First-principles data

With r2SCAN, we obtain for Hg$_{2}$SeS (1 0 2) (space group No. 115) a surface energy of 0.19 J/m2.
With r2SCAN, we obtain for the (1 5 0) facet of YCu$_{4}$Si$_{2}$ (yttrium copper silicide) (space group No. 65) a surface energy of 1.48 J/m2.
With r2SCAN, we obtain for the (1 1 0) facet of AlTi$_{2}$O$_{5}$ (aluminum titanium oxide) (space group No. 63) a surface energy of 0.95 J/m2.
Calculations on the (11-2) surface of C2F4 (space group P21/c) with r2SCAN+rVV10 yield a surface energy of 0.13 J/m2.
Calculations on the (331) surface of TiMoTc2 (space group Fm-3m) with r2SCAN yield a surface energy of 3.22 J/m2.
Calculations on the (101) surface of Zr4BN (space group Imma) with r2SCAN yield a surface energy of 1.93 J/m2.
Calculations on the (0001) facet of Mn$_{2}$Ge (manganese germanide) (space group No. 194) with r2SCAN yield a surface energy of 1.25 J/m2.
Calculations on Pr$_{2}$TeS (01$\bar{1}$5) (space group No. 160) with r2SCAN+rVV10 yield a surface energy of 0.88 J/m2.
With r2SCAN+U+rVV10, we obtain for the (11$\bar{2}$0) facet of PbMn$_{2}$Cl$_{6}$ (lead manganese chloride) (space group No. 162) a surface energy of 0.35 J/m2.
With r2SCAN, we obtain for the (0 0 1) facet of VFe$_{2}$AlB$_{4}$ (vanadium iron aluminum boride) (space group No. 47) a surface energy of 2.24 J/m2.
Calculations on the (11$\bar{2}$3) facet of MgIn$_{5}$S$_{8}$ (magnesium indium sulfide) (space group No. 166) with r2SCAN yield a surface energy of 0.33 J/m2.
Calculations on the (110) surface of EuGd2Te4 (space group P2/m) with r2SCAN yield a surface energy of 0.47 J/m2.
With r2SCAN+rVV10, we obtain for the (0 1 1) facet of CdVO$_{3}$ (cadmium vanadium oxide) (space group No. 62) a surface energy of 0.90 J/m2.
With r2SCAN+rVV10, we obtain for intermetallic Na$_{3}$HgBi (1 0 0) (space group No. 11) a surface energy of 0.40 J/m2.
With r2SCAN, we obtain for hexagonal ErInO$_{3}$ (10$\bar{1}$0) a surface energy of 1.26 J/m2.
With PBEsol, we obtain for intermetallic Ba$_{3}$Au$_{2}$Sn$_{3}$ (1 3 0) (space group No. 63) a surface energy of 0.55 J/m2.
With r2SCAN, we obtain for the (10$\bar{1}$4) facet of CaHfN$_{2}$ (calcium hafnium nitride) (space group No. 166) a surface energy of 1.12 J/m2.
With r2SCAN, we obtain for Tb$_{4}$O$_{4}$S$_{3}$ (0 0 1) (space group No. 38) a surface energy of 1.05 J/m2.
With r2SCAN, we obtain for KNd(CO$_{3}$)$_{2}$ (1 0 1) (space group No. 31) a surface energy of 0.46 J/m2.
Calculations on intermetallic CaPtAl (1 1 2) (space group No. 62) with r2SCAN yield a surface energy of 1.05 J/m2.
With r2SCAN, we obtain for the (2 0 $\bar{1}$) facet of Ho$_{2}$O$_{2}$(SO$_{4}$) (space group No. 15) a surface energy of 0.83 J/m2.
With r2SCAN, we obtain for the (0 0 1) facet of CsCuSe$_{2}$ (cesium copper selenide) (space group No. 47) a surface energy of 0.21 J/m2.
Calculations on the (112) surface of La2MoO6 (space group I41/acd) with r2SCAN yield a surface energy of 0.70 J/m2.
Calculations on the (3 1 0) facet of MgCd$_{2}$S$_{3}$ (magnesium cadmium sulfide) (space group No. 36) with r2SCAN+rVV10 yield a surface energy of 0.60 J/m2.
Calculations on the (100) surface of SrCu2S2 (space group I41/amd) with r2SCAN (remark: may be polar) yield a surface energy of 0.61 J/m2.
Calculations on ZrSiPo (0 0 1) (space group No. 129) with r2SCAN yield a surface energy of 0.06 J/m2.
With r2SCAN, we obtain for the (1 1 $\bar{2}$) facet of GaV$_{3}$O$_{9}$ (gallium vanadium oxide) (space group No. 15) (remark: perhaps lowered by a distortion) a surface energy of 0.80 J/m2.
Calculations on the (111) surface of MnNi7 (space group Fm-3m) with r2SCAN yield a surface energy of 2.09 J/m2.
Calculations on intermetallic AcRh$_{2}$Sn$_{2}$ (1 1 2) (space group No. 129) with r2SCAN yield a surface energy of 1.10 J/m2.
With r2SCAN, we obtain for the (1 0 3) facet of Sc$_{2}$BiO (scandium bismuth oxide) (space group No. 129) (remark: perhaps lowered by a distortion) a surface energy of 0.12 J/m2.
With r2SCAN, we obtain for MgNiGe$_{2}$O$_{6}$ (1 1 0) (space group No. 15) a surface energy of 0.99 J/m2.
Calculations on Ba$_{3}$SrCa$_{2}$W$_{2}$O$_{12}$ (1 0 1) (space group No. 1) with r2SCAN+rVV10 (remark: perhaps lowered by a distortion) yield a surface energy of 1.37 J/m2.